Simulation summary

TiAl (101)/SrMg2Sb2 (0001) interface, lattice match 2 by r2SCAN+rVV10 with HSE06 band edges (remark: this method failed a lab check: a barrier's change between two metals on one substrate) → φ_Bn 0.424 eV, φ_Bp 0.870 eV
K2S (110)/ScNiBi (110) interface, lattice match 2 by r2SCAN+rVV10 → W_sep 0.794 J/m2, closest atomic contact across the interface 2.29 angstrom, interfacial dipole shift -2.52 eV
La2O2S (01-11) grown on LaSF (001) by r2SCAN+rVV10 with HSE06 band edges → E_v(film) - E_v(substrate) -0.361 eV, E_c(film) - E_c(substrate) 1.37 eV
Pd (111) bonded to MgF2 (110) (rutile type) by r2SCAN+rVV10 (remark: this method failed a lab check: a work of adhesion's change between two substrates) → W_sep 0.600 J/m2, adhesion work (no more than twice the surface energy of the metal) 0.596 J/m2, Young–Dupré contact angle 133 °
Ge2Sb2Te5 (0001) grown on BaB2O4 (11-20) by r2SCAN+rVV10 with HSE06 band edges → E_v(film) - E_v(substrate) 2.64 eV, E_c(film) - E_c(substrate) -3.75 eV
monolayer GaSe in contact with RhTe2 by r2SCAN+rVV10 → work of separation without relaxation 0.257 J/m2, height of the monolayer above the substrate surface 3.49 angstrom, contact work function 5.20 eV, ΔE_vac on adding the sheet -0.409 eV
Ba4Sb2O (001)/Si (100) interface by r2SCAN+rVV10 → W_sep 1.17 J/m2, closest atomic contact across the interface 2.71 angstrom, interfacial dipole shift -1.94 eV
monolayer Bi2Se3 on NbSe2 by r2SCAN+rVV10 → work of separation without relaxation 0.270 J/m2, height of the monolayer above the substrate surface 3.28 angstrom, contact work function 5.79 eV, ΔE_vac on adding the sheet -0.193 eV
Sn (100)/Cu (111) interface by r2SCAN+rVV10 → W_sep 2.15 J/m2, closest atomic contact across the interface 2.56 angstrom, ΔΦ (film relative to the substrate) -0.703 eV
Ho2O3 (110)/RbDyO2 (10-14) interface by r2SCAN+rVV10 → W_sep 1.42 J/m2, closest atomic contact across the interface 2.24 angstrom, interfacial dipole shift 0.961 eV
Fe (110)/Te (10-10) interface, lattice match 2 by r2SCAN+rVV10 (remark: this method failed a lab check: work of separation) → W_sep 2.18 J/m2
Zn3Pt gate on a-SiO2 by r²SCAN (remark: a learned potential made the glass) → EWF 3.92 eV, work function of the separated electrode 4.23 eV, ideal work of separation with unrelaxed surfaces 0.249 J/m2